Calculated properties

compound & case & theory & remark & result \\
\hline
gaseous P(NH2)3 & name: triaminophosphine & binary-encounter-Bethe (BEB) theory on G0W0 levels//ωB97X-D3(BJ) & not checked against measurements & electron-impact total ionization cross section (TICS) at 70 eV 12.2 Å²; electron-impact total ionization cross section (TICS) at 100 eV 11.9 Å²; electron-impact total ionization cross section (TICS) at 200 eV 9.39 Å²; electron-impact total ionization cross section (TICS) at 500 eV 5.49 Å²; electron-impact total ionization cross section (TICS) at 1000 eV 3.32 Å² \\
tungsten-doped c-SrTiO$_{3}$ (Pm-3m) (W on 12.5% of Ti sites, 2.1×10²¹ W atoms per cm³) & periodic charge-neutral doping, pristine r2SCAN lattice constants, SOC not included & HSE06 on r2SCAN geometries & not checked against measurements & Ω$_{cell}$ × rms electron–dopant matrix element M$_{kk}$′ for k and k′ 0.80 Å⁻¹ apart at 0.09 eV from the band edge 140 eV Å³ \\
monoclinic hafnium dioxide & complex of scandium replacing hafnium and nitrogen replacing oxygen, most stable geometry for each charge state & hybrid DFT (HSE06) & the pair may not be bound; not checked against measurements & relaxation volume of the defect with charge -2, electron chemical potential at the VBM 3.8 Å3; V$_{rel}$ (q = -2, E$_{F}$ = CBM) 3.7 Å3; change in formation energy per unit tensile biaxial strain in the (001) plane for charge state -2 with the Fermi level at the valence band maximum -110 meV/%; formation energy strain slope, uniaxial tension ∥ [100], q = -2, E$_{F}$ − E$_{VBM}$ = 0 -101 meV/% \\
rutile-type TiO$_{2}$ incorporating 3 B on the Ti sublattice and 1 B in the interstices per 12 formula units & stress-free P1 phase, most stable arrangement tested, ideal rutile frame with a ≤ b, single-domain state at fixed strain and 0 K & DFT (LDA) & the same calculation in r2SCAN+rVV10 missed its lab check; the rutile cell is partly reconstructed; the rutile cell can't hold a distortion that may lower it; the cell is polar, so this may be a frozen ferroelectric's response; undoped rutile TiO2 comes out much too soft & average static dielectric constant 44.1; static k-value in the a direction 52.0; b-axis static k value 44.8; c-axis static dielectric constant 35.7 \\
H2 adsorbed on Si-terminated NiSi2(111) precovered with 9.5 Cl per nm² & 1.15 nm² cell & RPBE//rev-vdW-DF2 & the same calculation in rev-vdW-DF2 missed its lab check on clean surfaces; the surface itself rearranges & surface binding energy of the adsorbate, E$_{b}$ (negative if bound) 0.01 eV; change in adsorption energy relative to the clean surface (positive = weaker binding) -0.01 eV \\
reaction IrCp(CO)2* + H* → Ir(CO)2* + CpH* on Ir(100) & - & r2SCAN+rVV10//rev-vdW-DF2 & the same calculation in rev-vdW-DF2 missed its lab check; an adsorbate's ring lies on the surface, and has nearly left its metal; the path may rise further; only an estimate, as no saddle converged & E$_{a}$ relative to separately adsorbed reactants 1.20 eV \\
AlI3 adsorbed on Al/Sc-terminated Al3Sc(111) precovered with 2.5 acac per nm² & 2.03 nm² cell, acac: acetylacetonate & rev-vdW-DF2 & this method missed its lab check on clean surfaces; the layer rearranges into a higher form than its reference, and a lower one may exist; an adsorbed state may be short-lived; the clean surface's cell may differ in width & change in adsorption energy relative to the clean surface (positive = weaker binding) 0.95 eV \\
zero-bias junction of FE HfO$_{2}$(001) (Pca2_1) with Ti-terminated TiN(111) on both sides & 8 cation planes thick, rock-salt TiN strained to fit the film, abrupt single-domain model, polarization counted from cubic fluorite, with 1 O removed for each outermost cation at its top interface, polarized away from the top interface & PBEsol with a finer k-mesh on r2SCAN+rVV10 geometries & the same calculation in HSE06 missed its lab check & electron barrier height for polarization directed away from the interface 1.13 eV; E$_{C}$ − E$_{F}$ at the interface that the polarisation points towards 1.12 eV; hole Schottky barrier height with polarization pointing away from the interface 3.26 eV; p-type SBH (polarization into the interface) 3.26 eV \\